DFT results

We ran DFT (r2SCAN) on an In atom (bonded to 5 O and 1 H; to 5 O without the defect; 2.08 Å from the defect) at interstitial H (charge -1; as H on metal; nearest metals In at 2.1 Å, In at 2.1 Å, Zn at 2.7 Å, Ga at 2.7 Å and In at 2.7 Å) in amorphous-phase InGaZnO4 (remark: not checked against measurements; a learned potential made the glass; usually not the lowest form at this charge; without the cell's charged background, about 0.2 eV higher per unit of positive charge; with the core hole its sign may differ) and found that its initial-state In 1s binding-energy shift (relative to its element's mean in the defect-free film) is -0.05 eV and its initial-state In 1s binding-energy shift (relative to the same atom without the defect) is -0.30 eV.